Computed values

the Zr-Mo-Cd compound Zr2MoCd [P4/mmm, No. 123] was studied in r2SCAN+rVV10, where its formation energy equals -0.12 eV per atom.
the Mg-Ga compound Mg3Ga [Pm-3m, No. 221] was studied in r²SCAN, where its formation energy equals -0.08 eV per atom.
Within r2SCAN+rVV10, CIY2 [P63/mmc, No. 194] is found to have a formation energy of -0.97 eV per atom.
the Sc-Rh-Ir compound ScRh4Ir [C2/m, No. 12] was studied in r²SCAN, where its formation energy equals -0.44 eV per atom.